| Formula | Space group | Functional | Calculated smallest direct gap [eV] |
|---|---|---|---|
| MgZnCdSe3 | #1 | DFT-r2SCAN | 1.980 |
| CaMg2NAs | #123 | DFT-r2SCAN | 0.400 |